PBEsol on HSE06 geometries run on 3C-silicon carbide (F-43m), Ag-for-Si substitution (AgSi), 3C polytype, charge +1, spin 1, about C3v symmetry, nucleus: Si with 4 C at 1.87 to 1.89 Å, 3.76 Å from the atom with the most spin, mean of 3 alike (remark: the isotropic part lacks core polarization) finished: isotropic hyperfine interaction with the ²⁹Si nucleus = -1.52 MHz, ²⁹Si dipolar hyperfine coupling T (A∥ = a_iso + 2T) = -0.37 MHz
r2SCAN run on amorphous gallium zinc oxide with an atomic Ga:Zn ratio of 5:1, O atom (bonded to 2 Ga and 1 Zn at 1.80 to 2.05 Å), defect-free, quenched sample 6 (remark: such values missed their lab check; a learned potential made the glass; the sign means little, as η is near 1) finished: C_Q(¹⁷O) = 5.43 MHz, asymmetry parameter of the nuclear quadrupole interaction = 0.99
HSE06 run on cubic carbon (Fd-3m), Sn–Mg complex (SnC–MgC), charge +2, spin 1, about C3v symmetry (remark: such values missed their lab check; probably depends on the cell's size; not corrected for spin contamination) finished: axial ZFS DSS from the spin-spin interaction alone = 863 MHz, magnitude of the zero-field splitting parameter E (spin-spin contribution only) = 0.00 MHz
r²SCAN on HSE06 geometries run on rutile germanium dioxide, Si–As complex (SiGe–AsGe), charge 0, spin 1/2, about C2v symmetry, nucleus: As with 6 O at 1.94 to 1.95 Å, part of the defect and with the most spin (remark: this charge is never the stable one) finished: eQV_zz/h at the ⁷⁵As nucleus = -21.3 MHz, local spin population from Voronoi analysis = 0.269 electrons
r²SCAN+rVV10 run on Br/Ge(111) at a coverage of one Br on every top-layer Ge atom, etch step (*Ge)3GeBr + HF(g) → (*Ge)2GeBrF + *GeH (HF breaking the Ge-Ge back bond), 1.25 nm² cell (remark: other bonds change too; the product probably lies well above its usual form) finished: ZPE correction to the reaction energy (separated reactants → product) = 0.01 eV
r2SCAN run on polar Pca2₁ phase of ZrO2 with 3.12 cat.% Sc and H on 1.56% of anion sites, stress-free, one quasi-random Zr31ScO63H cell, single domain, axis 1 the long one and 3 along the polarization as counted from fluorite (remark: not checked against measurements) finished: C44 = 84 GPa, C55 = 83 GPa, C66 = 118 GPa
HISS run on zinc-blende CdTe (F-43m), Re on Cd's site, net spin 0 μB at charge +1 and 1 μB at charge 0, in a metastable form at charge 0 (remark: a lower electronic state was found; such barriers missed their lab check, and real ones can be far lower) finished: Marcus barrier for electron capture in charge state +1 = 0.04 eV, hole capture barrier Eb (classical, CCD, initial charge state q = 0) = 1.13 eV, ΔEb for h⁺ capture (Marcus), initial charge state 0 = 1.14 eV
HSE06 run on alpha-alumina, H–Ga complex (H_{i}–Ga_{Al}), net spin 0 μB at charge +1 and 1 μB at charge 0, in a metastable form at charge 0 (remark: one charge is never the lowest (negative U); such energies were too low in their lab check) finished: vertical photoionisation energy for electron release from charge state 0 = 3.10 eV, Eem^vert (h⁺ capture, initial q = 0) = 5.02 eV
rev-vdW-DF2//r²SCAN+rVV10 run on β-Si3N4(0001) passivated by 6.0 NH2 and 6.0 NH per nm², etch step (*N)SiF3 + ClF3(g) → *N(ClF2) + SiF4(g) (ClF3 breaking the last Si-N back bond; once the site has reacted with 2 HF), 1.50 nm² cell (remark: not checked against measurements) finished: reaction energy from the separated reactants to the separated products = -2.55 eV
rev-vdW-DF2 run on solid Os(C7H7O)(C5H5) (C7H7O has SMILES CC([O-])=C1C=CC=C1), molecular crystal, space group P21/c, 4 formula units per primitive cell, hypothetical packing copied from the Ru analogue finished: calculated density = 2.490 g/cc, unit-cell length along the unique axis = 13.493 angstrom, wavenumber of the lowest-lying optical phonon at the Brillouin zone center = 11 cm^-1
optB86b-vdW on r²SCAN geometries run on cubic rhodium aluminide (Pm-3m), vacancy-mediated Co diffusion, on Al's site, paired with a vacancy of Al (remark: not checked against measurements; activation energies built on it missed their lab check) finished: 3D migration barrier = 2.44 eV, peak energy of the highest impurity–vacancy exchange step, measured from the most strongly bound impurity–vacancy pair = 2.44 eV
HSE06 run on rhombohedral LaAlO3 (R-3c), Ni on Al's site, in its lowest form at each charge (remark: rough, as the host's stress is far from linear; the supercell may bias an open shell's anisotropy; not checked against measurements) finished: ΔEf (q = -1, EF = E_VBM) at a hydrostatic volume change ΔV/V0 = -1.5% = 141 meV, ΔEf (q = -1, EF = E_VBM) at a hydrostatic volume change ΔV/V0 = +1.5% = -138 meV, ΔE_form (+2% biaxial strain, (001) plane, q = -1, EF at VBM) = -422 meV, formation enthalpy change of the defect in charge state -1 with uniaxial loading along [100] to -1% strain, preferred orientation, Fermi energy at the valence-band edge = -53 meV, formation enthalpy change of the defect in charge state -1 with uniaxial loading along [100] to +1% strain, preferred orientation, Fermi energy at the valence-band edge = -75 meV